{"formula": "monoclinic ZrSe3(001)/rock-salt MgO(100) interface", "xc": "r2SCAN+rVV10 with HSE06 band edges", "valence-band offset (ZrSe3 minus MgO) [eV]": 0.681, "conduction-band offset (ZrSe3 minus MgO) [eV]": -5.07}
{"formula": "cubic MgSe(100)/orthorhombic antiperovskite Ba3GeO(010) interface", "xc": "r2SCAN+rVV10 with HSE06 band edges", "valence-band offset (MgSe minus Ba3GeO) [eV]": -2.27, "conduction-band offset (MgSe minus Ba3GeO) [eV]": -0.314}
{"formula": "monoclinic As2Se3(010)/orthorhombic SnS(100) interface", "xc": "r2SCAN+rVV10 with HSE06 band edges", "valence-band offset (As2Se3 minus SnS) [eV]": -0.944, "conduction-band offset (As2Se3 minus SnS) [eV]": -0.208}
{"formula": "rhombohedral IrF3(0001)/rhombohedral Ga2O3(0001) interface, fit 2", "xc": "r2SCAN+rVV10 with HSE06 band edges", "valence-band offset (IrF3 minus Ga2O3) [eV]": 2.07, "conduction-band offset (IrF3 minus Ga2O3) [eV]": 0.662}
{"formula": "SiO2(001) (I-42d)/tetragonal Ag2BaGeS4(001) interface", "xc": "r2SCAN+rVV10 with HSE06 band edges", "valence-band offset (SiO2 minus Ag2BaGeS4) [eV]": -3.81, "conduction-band offset (SiO2 minus Ag2BaGeS4) [eV]": 2.39}
{"formula": "P212121 BaGeO3(001) on P-4m2 AlGaAs2(001) [zincblende (100)]", "xc": "r2SCAN+rVV10 with HSE06 band edges", "valence-band offset (BaGeO3 minus AlGaAs2) [eV]": -3.65, "conduction-band offset (BaGeO3 minus AlGaAs2) [eV]": 0.108}
{"formula": "rhombohedral RbNdO2(10-14)/InSe(0001) (P63/mmc) interface", "xc": "r2SCAN+rVV10 with HSE06 band edges", "remark": "4f levels left out", "valence-band offset (RbNdO2 minus InSe) [eV]": 0.238, "conduction-band offset (RbNdO2 minus InSe) [eV]": 3.91}
{"formula": "R-3c GaF3(11-20) on Fm-3m NaF(100)", "xc": "r2SCAN+rVV10 with HSE06 band edges", "valence-band offset (GaF3 minus NaF) [eV]": -1.23, "conduction-band offset (GaF3 minus NaF) [eV]": -2.31}
{"formula": "orthorhombic LaFeO3(100)/rhombohedral LaAlO3(10-14) interface", "xc": "r2SCAN+rVV10 with HSE06 band edges", "valence-band offset (LaFeO3 minus LaAlO3) [eV]": 0.554, "conduction-band offset (LaFeO3 minus LaAlO3) [eV]": -1.03}
{"formula": "trigonal Ge2Sb2Te5(0001)/cubic SrS(100) interface", "xc": "r2SCAN+rVV10 with HSE06 band edges", "valence-band offset (Ge2Sb2Te5 minus SrS) [eV]": 0.839, "conduction-band offset (Ge2Sb2Te5 minus SrS) [eV]": -2.24}
{"formula": "Pnma ThSe2(100) on Pnnm RuSb2(110)", "xc": "r2SCAN+rVV10 with HSE06 band edges", "valence-band offset (ThSe2 minus RuSb2) [eV]": -0.387, "conduction-band offset (ThSe2 minus RuSb2) [eV]": 0.142}
{"formula": "trigonal Cs2PtC2(11-20)/hexagonal BeO(0001)A interface", "xc": "r2SCAN+rVV10 with HSE06 band edges", "valence-band offset (Cs2PtC2 minus BeO) [eV]": 3.99, "conduction-band offset (Cs2PtC2 minus BeO) [eV]": -4.09}
{"formula": "cubic ScAuSn(100)/cubic GeTe(100) interface", "xc": "r2SCAN+rVV10 with HSE06 band edges", "valence-band offset (ScAuSn minus GeTe) [eV]": 0.00265, "conduction-band offset (ScAuSn minus GeTe) [eV]": -0.123}
{"formula": "Ibam SiSe2(010) on I4/mmm Ba2ZrO4(001)", "xc": "r2SCAN+rVV10 with HSE06 band edges", "valence-band offset (SiSe2 minus Ba2ZrO4) [eV]": -0.978, "conduction-band offset (SiSe2 minus Ba2ZrO4) [eV]": -2.93}
{"formula": "cubic BN(110)/monoclinic HfZrO4(10-2) [ferroelectric hafnia (210)] interface, fit 2", "xc": "r2SCAN+rVV10 with HSE06 band edges", "valence-band offset (BN minus HfZrO4) [eV]": 1.04, "conduction-band offset (BN minus HfZrO4) [eV]": 1.11}
{"formula": "Pm-3m SrMnO3(100) on I4/mmm Ba4As2O(001)", "xc": "r2SCAN+rVV10 with HSE06 band edges", "valence-band offset (SrMnO3 minus Ba4As2O) [eV]": -1.99, "conduction-band offset (SrMnO3 minus Ba4As2O) [eV]": -1.17}